{"compound": "monoclinic Y2RhSn", "space_group": "P2_1/m", "method": "DFT-PBEsol", "remark": "without LO-TO splitting", "highest optical phonon frequency at Γ [cm-1]": 184}
{"compound": "monoclinic Y2Cu2Ga", "space_group": "C2/c", "method": "DFT-PBEsol", "remark": "without LO-TO splitting", "highest optical phonon frequency at Γ [cm-1]": 210}
{"compound": "tetragonal Sc4SiTe3", "space_group": "I4/mmm", "method": "MACE-MPA-0 (machine-learned potential)", "remark": "without LO-TO splitting", "highest optical phonon frequency at Γ [cm-1]": 344}
{"compound": "orthorhombic Zr2PtSi2Ge", "space_group": "Pmn2_1", "method": "DFT-PBEsol", "remark": "without LO-TO splitting", "highest optical phonon frequency at Γ [cm-1]": 363}